Formula & Space group & Case & Functional & Remark & Result \\
\hline
free-standing (011) slab of monoclinic (P21/c) ZrO$_{2}$ with 8 cation layers & - & clean surface, 2×1 supercell & r2SCAN+rVV10 & not checked against measurements & mean cation Bader charge in cation layer 1 (counted from the surface, mean of both faces) 2.60 e; mean cation Bader charge in cation layer 2 (counted from the surface, mean of both faces) 2.66 e; mean cation Bader charge in cation layer 3 (counted from the surface, mean of both faces) 2.67 e; mean cation Bader charge in cation layer 4 (counted from the surface, mean of both faces) 2.67 e \\
bond cleavage in isolated Co(NH$_{2}$)$_{2}$⁻ giving Co(NH$_{2}$)⁻ + NH$_{2}$ & - & - & ωB97M-V//ωB97X-D3(BJ) & not checked against measurements & dissociation energy at 0 K 3.59 eV \\
aqueous conversion of [ReO3(HO2)(H2O2)(H2O)] (octahedral, singlet, ligand bound by 1 O and 1 OH, protonated at O ×2 and coordinated O) to [ReO2(HO2)(O2)(H2O)] (octahedral, singlet, ligand bound by 3 O, protonated at O) & - & balanced by liquid water; ligand, in any protonation state: peroxide & ωB97M-V/SMD//B3LYP-D4 with 12 explicit outer waters and a learned potential's vibrations & not checked against measurements; unsure by about 10 kJ/mol & standard Gibbs energy change at 25 °C 30.0 kJ/mol \\
non-crystalline In$_{2}$O$_{3}$ & - & O atom (bonded to 3 In; 3.79 Å from the defect) at an O vacancy holding one H (charge -1; as H on metal; the missing O was bonded to 3 In; nearest metals In at 2.1 Å, In at 2.4 Å, In at 2.5 Å, In at 3.2 Å and In at 3.6 Å) & r²SCAN & such values missed their lab check; a learned potential made the glass; it may ionize in a larger cell; metals trap two of the electrons, and in HSE06 such forms are almost never as stable as charge +1; includes a lasting rearrangement of the glass & quadrupole coupling C_Q of ¹⁷O 5.43 MHz; field-gradient asymmetry η 0.40 \\
gas-phase reaction Ga(iPr-fmd)3 → Ga(iPr-fmd)2 + iPr-fmd & - & iPr-fmd: N,N'-diisopropylformamidinato & ωB97M(2)//PBE0-D3(BJ) & not checked against measurements & bond dissociation enthalpy at 298 K 371.2 kJ/mol \\
porous organosilicate glass (SiCOH) with two methyl groups to three Si (modelled as Si27C18O45H54) & - & reaction Si-O + NH3 → Si-NH2 + H-O of one molecule with one Si-O bond, at one 1.64 Å bond picked for a low transition state, with the attacked Si bonded to 3 O and 1 C, and the leaving O to 2 Si at an angle of 131° to the bond & PBE0-D3(BJ) on r2SCAN+rVV10 geometries & the same calculation in r2SCAN+rVV10 missed its lab check on reaction energies; the glass is a bond-switching model & reaction energy (from the free gas and the empty glass, negative if favourable) 0.30 eV \\
Nb-doped In$_{2}$O$_{3}$ (Ia-3, 9.5×10²⁰ cm⁻³, 3.12% of In sites substituted) & - & periodic array of neutral dopants, site beside 6 O, at the undoped r2SCAN lattice, a competing form, moved to the site beside 6 O, site symmetry -3 & r²SCAN & not checked against measurements & energy relative to the preferred form with site symmetry 2 0.25 eV; mean nearest-neighbor distance of Nb 2.054 Å; displacement of Nb from the lattice site 0.00 Å; magnetic moment per dopant 0.61 μB \\
quartz (silicon dioxide) & P3$_{2}$21, trigonal & defect pair of a Ge substitutional on Si and a vacancy on the O sublattice, charge -1, spin 1/2, about C1 symmetry, nucleus: O with 1 Si at 1.57 Å and 1 Ge at 1.87 Å, 1.87 Å from the atom with the most spin & PBEsol on HSE06 geometries & a lower, rearranged state exists & isotropic ¹⁷O hyperfine coupling a -144 MHz; axial ¹⁷O hyperfine coupling b (A∥ = a + 2b) -13.2 MHz; quadrupole coupling eQVzz/h of ¹⁷O -4.85 MHz; net spin on the atom (in its Voronoi cell) 0.100 electrons \\